Simulation summary

* BaSiSe3 in C2/m: r²SCAN+rVV10 net magnetic moment μ 0.00 μ_B/atom
* Pd-Al compound PdAl2 in Fm-3m: r2SCAN rutile-phase energy relative to the reference structure 368 meV per atom
* NbVO4 (niobium vanadium oxide) in Pbcn: r2SCAN elastic shear modulus 104 GPa, Young's modulus 272 GPa
* Ti4O5 (titanium oxide) in I4/m: r²SCAN+U enthalpy of formation -2.90 eV/atom
* BaCaP4O12 in P21/c, (012) surface plane: r²SCAN+rVV10 E_surf 0.70 J/m^2
* Gd3GaO6 in Cmc21: r2SCAN enthalpy of formation -3.35 eV/atom
* tetragonal CaTiO3 in I4/mcm: the RPA on formation and cohesion (on r²SCAN's orbitals) RPA cohesive energy 6.06 eV/atom
* NaGaP (sodium gallium phosphide) in C2/m: r2SCAN bulk modulus K 43 GPa